With rev-vdW-DF2//r²SCAN+rVV10, we obtain for a neutral Te atom on Si's site in hydrogen-passivated silicon (001) 2×1 surface at −3.0% strain parallel to the surface (2.22 nm² surface cell) (remark: r2SCAN+rVV10 missed its lab check) an E_seg, 9th → 1st (outermost) layer (negative if favorable) of -0.75 eV, a segregation energy to the 2nd atomic layer from the 9th (negative = energetically favored) of -0.24 eV, an E_seg, 9th → 3rd layer, between dimer rows (negative if favorable) of 0.11 eV, an E_seg(9→4), inter-row site, negative = favourable of -0.03 eV, a segregation energy from layer 9 to layer 4 (beneath a dimer row), negative if favorable of 0.21 eV and a segregation energy from layer 9 to layer 6, negative if favorable of 0.02 eV.